r2SCAN+rVV10 predicts that adsorbed InCl3 on the distorted bare c-TaN(100) surface (molecular adsorption, coverage 0.65 nm⁻²) (remark: this method missed its lab check; partly dissociated, with a bond stretched by over 18%; the thin slab distorts; counts from the monomer, though the vapour can be largely dimers; the surface is metastable, as it has a lower form; at best metastable, as a reacted form is lower in r2SCAN+rVV10) has an energy of adsorption, negative when adsorption is favorable of -5.33 eV. rev-vdW-DF2//r2SCAN+rVV10 gives C2H4 on rutile-phase SnO2(110) bearing 4.7 singly coordinated OH and 4.7 bridging OH per nm² (molecular adsorption, coverage 0.78 nm⁻²) (remark: not checked against measurements; depends on the slab's thickness) an energy of adsorption, negative when adsorption is favorable of -0.26 eV. RPA@PBEsol//r2SCAN+rVV10 gives MeNH2 adsorbed on bare Si(100), with buckled dimers (p(2×2)) (coverage 0.85 per nm², intact) (remark: the same calculation in CCSD(T)-corrected RPA+rSE missed its lab check) an energy of adsorption, negative when adsorption is favorable of -1.74 eV. rev-vdW-DF2//r2SCAN+rVV10 predicts that H2S on the (111) face of fluorinated bixbyite In2O3 with 3.4 bridging F/nm² (molecular adsorption, coverage 0.56 nm⁻²) (remark: not checked against measurements; at best metastable, as a reacted form is lower in r2SCAN+rVV10) has an energy of adsorption, negative when adsorption is favorable of -0.77 eV. optB88-vdW//rev-vdW-DF2 predicts that Cl-precovered Ru(0001) (5.9 Cl per nm²) with adsorbed BH3 (periodic surface cell of 1.02 square nanometres) (remark: the same calculation in rev-vdW-DF2 missed its lab check on clean surfaces) has an Ead (negative = bound) of -2.05 eV and a change in adsorption energy relative to the clean surface (positive = weaker binding) of 0.71 eV. rev-vdW-DF2 predicts that CO adsorbed on Rh(111) precovered with 6.0 N per nm² (1.01 nm² cell) (remark: this method missed its lab check on clean surfaces; the layer has a lower arrangement that the search missed) has an Ead (negative = bound) of -1.84 eV and a change in adsorption energy relative to the clean surface (positive = weaker binding) of 0.26 eV. RPA+rSE@PBEsol//r2SCAN+rVV10 gives NH3 adsorbed on hydroxylated monoclinic HfO2(-111), with 2.3 terminal OH and 2.3 bridging OH per nm² (coverage 0.76 per nm², intact) (remark: not checked against measurements) an energy of adsorption, negative when adsorption is favorable of -1.46 eV. optB88-vdW//rev-vdW-DF2 predicts that Mo(C6H6)2/Mo(321) (remark: the same calculation in rev-vdW-DF2 missed its lab check) has an Ead (negative = bound) of -4.57 eV and a reaction energy of formation from solid molybdenum, gaseous CH4 and gaseous H2 of 9.59 eV. optB88-vdW//rev-vdW-DF2 predicts that CH3C(CH3)NCCH adsorbed on Co/Si-terminated CoSi(100) (remark: the same calculation in rev-vdW-DF2 missed its lab check) has an Ead (negative = bound) of -2.58 eV and an E_form (ref. CH4(g), NH3(g), H2(g)) of 5.21 eV. RPBE-D3//r2SCAN+rVV10 predicts that adsorbed CF4 on amorphous InGaZnO4 at an OH coverage of 6.9 groups per nm² (molecular adsorption, coverage 0.86 nm⁻²) (remark: not checked against measurements; one small patch, and a learned potential made the glass; the surface is metastable, as it has a lower form) has an energy of adsorption, negative when adsorption is favorable of -0.18 eV. RPBE-D3//r2SCAN+rVV10 predicts that OH adsorbed on α-quartz SiO2(0001) with 9.7 geminal silanols per nm² (coverage 0.70 per nm², intact) (remark: the same calculation in r2SCAN+rVV10 missed its lab check) has an energy of adsorption, negative when adsorption is favorable of -0.28 eV. RPBE-D3//r2SCAN+rVV10 predicts that Ti(OiPr)4 adsorbed on bare InP(110) (coverage 0.51 per nm², intact) (remark: the same calculation in r2SCAN+rVV10 missed its lab check) has an energy of adsorption, negative when adsorption is favorable of -1.39 eV. HSE06-D3//r2SCAN+rVV10 predicts that Si(OEt)4 adsorbed on amorphous Si3N4 with 4.3 NH2 and 4.3 NH per nm² (molecular adsorption, coverage 0.86 nm⁻²) (remark: not checked against measurements; one small patch, and a learned potential made the glass; the surface is metastable, as it has a lower form) has an energy of adsorption, negative when adsorption is favorable of -1.05 eV. r2SCAN+rVV10//rev-vdW-DF2 gives CpH adsorbed on Ru/Si-terminated CsCl-type RuSi(110) (remark: the same calculation in rev-vdW-DF2 missed its lab check) an Ead (negative = bound) of -1.52 eV and a formation energy referenced to gas-phase CH4 and H2 of 5.24 eV. ωB97M-V//r2SCAN+rVV10 gives SnMe(NMe2)3 adsorbed on hydroxylated α-Al2O3(0001), with 15.3 bridging OH per nm² (coverage 0.73 per nm², intact) (remark: not checked against measurements) an energy of adsorption, negative when adsorption is favorable of -1.17 eV. RPBE-D3//r2SCAN+rVV10 predicts that SiH(NMe2)3 adsorbed on bare Ge(100), with buckled dimers (p(2×2)) (molecular adsorption, coverage 0.78 nm⁻²) (remark: the same calculation in r2SCAN+rVV10 missed its lab check) has an energy of adsorption, negative when adsorption is favorable of -0.95 eV. vdW-DF2 gives NMe3 adsorbed on TiN(111), with a full layer of O in the places of the next N (molecular adsorption, coverage 1.08 nm⁻²) (remark: not checked against measurements; an idealized termination; a bond of the surface opens) an energy of adsorption, negative when adsorption is favorable of -1.57 eV. r2SCAN+rVV10//rev-vdW-DF2 predicts that C2H4 adsorbed on the C2H5-precovered Al-terminated θ-CuAl2(001) surface (4.1 C2H5/nm²) (periodic surface cell of 1.46 square nanometres) (remark: the same calculation in rev-vdW-DF2 missed its lab check on clean surfaces; the surface itself rearranges) has an Ead (negative = bound) of -1.31 eV and a change in adsorption energy relative to the clean surface (positive = weaker binding) of 0.13 eV. RPBE//rev-vdW-DF2 predicts that NH3 coadsorbed with EtCp on Ir(111) (EtCp preadsorbed at 1.2 nm⁻²) (periodic surface cell of 1.61 square nanometres) (remark: the same calculation in rev-vdW-DF2 missed its lab check on clean surfaces) has an Ead (negative = bound) of -0.47 eV. HSE06-D3//r2SCAN+rVV10 predicts that ZrCp(NMe2)3 adsorbed on bare AlN(10-10) (coverage 0.59 per nm², intact) (remark: not checked against measurements; partly dissociated, with a bond stretched by over 18%; at best metastable, as a reacted form is lower in r2SCAN+rVV10) has an energy of adsorption, negative when adsorption is favorable of -4.87 eV. r2SCAN+rVV10 gives OH adsorbate on a substrate-free WSe2 monolayer (molecular adsorption, coverage 0.66 nm⁻²) (remark: not checked against measurements) an energy of adsorption, negative when adsorption is favorable of -0.54 eV. rev-vdW-DF2//r2SCAN+rVV10 gives SiH4 adsorbed on bare β-Ga2O3(010) (coverage 0.73 per nm², intact) (remark: not checked against measurements; partly dissociated, with a bond stretched by over 18%; the surface is metastable, as it has a lower form; at best metastable, as a reacted form is lower in r2SCAN+rVV10) an energy of adsorption, negative when adsorption is favorable of -1.18 eV. ωB97M-V//r2SCAN+rVV10 predicts that HfCl4 adsorbed on fluorinated anatase TiO2(101), with 5.2 terminal F and 5.2 bridging F per nm² (molecular adsorption, coverage 0.86 nm⁻²) (remark: not checked against measurements) has an energy of adsorption, negative when adsorption is favorable of -0.57 eV. optB88-vdW//rev-vdW-DF2 gives AlH2Br adsorbed on Al-terminated Al3Ti(110) (remark: the same calculation in rev-vdW-DF2 missed its lab check) an Ead (negative = bound) of -1.90 eV and a reaction energy of formation from solid aluminum, gaseous HBr and gaseous H2 of -2.28 eV. rev-vdW-DF2//r2SCAN+rVV10 predicts that HBr adsorbate on a clean GaN(10-10) substrate (molecular adsorption, coverage 1.01 nm⁻²) (remark: not checked against measurements; at best metastable, as a reacted form is lower in r2SCAN+rVV10) has an energy of adsorption, negative when adsorption is favorable of -0.56 eV. RPBE-D3//r2SCAN+rVV10 predicts that GaMe3 adsorbed on fluorinated monoclinic ZrO2(-111), with 18.0 F per nm² (coverage 0.75 per nm², intact) (remark: not checked against measurements; the surface is metastable, as it has a lower form; a bond of the surface opens) has an energy of adsorption, negative when adsorption is favorable of -0.90 eV. HSE06-D3//r2SCAN+rVV10 predicts that In(acac)3 adsorbed on hydroxylated wurtzite ZnO(0001), with 5.6 bridging OH per nm² (molecular adsorption, coverage 0.69 nm⁻²) (remark: not checked against measurements; partly dissociated, with a bond stretched by over 18%; the slab has an unscreened polarization field; a bond of the surface opens) has an energy of adsorption, negative when adsorption is favorable of -2.32 eV. r2SCAN+rVV10//rev-vdW-DF2 gives CH3CCH on (131)-oriented C54 TiSi2 with a mixed Si/Ti terminating layer (crystal axes chosen so that a < b < c) (remark: the same calculation in rev-vdW-DF2 missed its lab check) an Ead (negative = bound) of -2.98 eV and a formation energy referenced to gas-phase CH4 and H2 of 2.33 eV. rev-vdW-DF2 predicts that atomic Cl on the mixed Co/Si-terminated CoSi2(110) surface (remark: this method missed its lab check) has an Ead (negative = bound) of -3.38 eV and a formation energy referenced to gas-phase HCl and H2 of -1.10 eV. rev-vdW-DF2 gives CH3NH2 adsorbed on the Si-terminated Mo3Si(110) surface (remark: this method missed its lab check) an Ead (negative = bound) of -1.29 eV and an E_form (ref. CH4(g), NH3(g), H2(g)) of -0.25 eV.